1. monoclinic Na3 Sr2 Te6 U1 [C2/m]: r2SCAN+rVV10 net magnetization 0.00 Bohr magnetons per atom
2. tetragonal In2 Mg1 Y1 [P4/mmm]: r²SCAN zz component of the Y electric-field-gradient tensor in its principal axis system -1.08 ×10²¹ V/m², electric field gradient asymmetry η at the yttrium nucleus 0.00, zz component of the Mg electric-field-gradient tensor in its principal axis system 0.70 ×10²¹ V/m², electric field gradient asymmetry η at the magnesium nucleus 0.00, magnitude of CQ(Mg) 3.39 MHz, highest zero-field quadrupole resonance frequency of the Mg nuclei 1.02 MHz